First-principles data

According to r2SCAN+rVV10, NaAgIn2Se4 (sodium silver indium selenide) (space group P2/m) has a calculated band gap E_g of 0.26 eV.